DFT results

compound & space group & case & method & remark & effective mass of electrons [mₑ] \\
\hline
MgCdS2 & P3m1 & - & SCAN+rVV10 & - & 0.22 \\
CCl$_2$F$_2$ (dichlorodifluoromethane) & Fdd2 & - & HSE06+D3 & - & 2.83 \\
CsKS & Pnma & - & SCAN & - & 0.31 \\
Sc2Si4O11 & P-1 & at 3 GPa & MGGAC & - & 1.59 \\
Cd$_5$Hg$_3$S$_8$ & P3m1 & -0.8% biaxial strain in the (11-20) plane & GGA-PBEsol & doubtful: the gap is so narrow that the bands may be inverted & 0.05 \\
CaCdPH & P63mc & +2% biaxial strain in the (0001) plane & GGA-PBEsol & - & 0.46 \\
SrLaAlO$_4$ (strontium lanthanum aluminate) & I4mm & - & TPSS & - & 0.63 \\
Be$_3$Cd$_2$Te$_5$ & I-4m2 & - & MS0 & - & 0.70 \\
Al$_2$MgO$_6$Sn & R3 & - & GGA-PBEsol & - & 0.37 \\
Li2MnSnSe4 & I-4 & +1.5% biaxial strain in the (110) plane & r²SCAN & - & 0.56 \\
C3H20N4Se10 & Fmm2 & - & LDA & - & 1.06 \\
stannite CdCu$_2$SiTe$_4$ & - & - & PBEsol+D3(BJ) & doubtful & 0.07 \\
C$_{30}$H$_{20}$ & P-1 & at 1 GPa & AK13 & doubtful & 6.00 \\
AlIn$_4$P$_4$Sb & Imm2 & - & WC & doubtful: the gap is so narrow that the bands may be inverted & 0.04 \\
AcCuF$_6$ & R-3m & - & GGA-PBEsol & not the ground state & 1.16 \\
3R-WS2 & R3m & - & HSE06+D3 & - & 0.53 \\
BrH$_3$Pb & Cmc2$_1$ & - & r²SCAN+D3(BJ) & - & 0.37 \\
CdF$_6$Ni & R-3 & -1% uniaxial strain along [0001] & HSE & - & 2.91 \\
Bi$_2$KO$_6$Sc & R3 & - & r²SCAN & - & 0.37 \\
MgB$_4$ (magnesium tetraboride) & Pnma & +1.2% biaxial strain in the (100) plane & HSE & - & 0.44 \\
Al$_3$InP$_3$Sb & Pmm2 & -1% uniaxial strain along [001] & rev-vdW-DF2 & - & 0.22 \\
C$_2$H$_6$Cl$_2$STe & P2$_1$ & - & GGA-PBEsol & - & 2.27 \\
GeLi$_2$Se$_4$Sr & I-42m & at 1 GPa & SCAN & - & 0.38 \\
AlIn$_5$N$_7$Y & R3m & - & r²SCAN & - & 0.14 \\
CdLa$_2$O$_2$Sb$_2$Zn & P-4m2 & - & GGA-PBEsol & - & 0.19 \\
IrRbS$_2$ & P6$_3$/mmc & - & HSE & - & 0.37 \\
Br$_4$HgPbTl$_2$ & C2/m & - & rev-vdW-DF2 & - & 0.33 \\
CaH$_6$OsSr & F-43m & - & LDA & - & 0.70 \\
In$_2$N$_3$Sc & P3m1 & - & r²SCAN & - & 0.17 \\
C$_{22}$H$_{12}$S$_2$ & P1 & - & LDA & - & 1.85 \\
CSe$_2$ (carbon diselenide) & Pbcn & - & LDA & doubtful & 1.40 \\
Hg$_2$MgTe$_5$Zn$_2$ & Imm2 & - & r²SCAN & - & 0.08 \\